First-principles data

Compound & Symmetry & Functional & Cell volume per atom [Å^3/atom] \\
\hline
Ta3In5Pb2Bi5 & P4/nmm & DFT-PBEsol & 27.5 \\